CdInF3 (space group C2/m) by r²SCAN+rVV10 => electrons per atom (filled shells, F 2p) 5.7, band centre from the valence band top (filled shells, F 2p) -5.33 eV
CoNi<sub>2</sub>Pt (space group Cm) by DFT (r2SCAN) => electrons per atom (filled shells, Co 3d) 7.7, band centre from the Fermi level (filled shells, Co 3d) -2.68 eV, electrons per atom (filled shells, Ni 3d) 8.8, band centre from the Fermi level (filled shells, Ni 3d) -2.21 eV, electrons per atom (filled shells, Pt 5d) 9.0, band centre from the Fermi level (filled shells, Pt 5d) -4.15 eV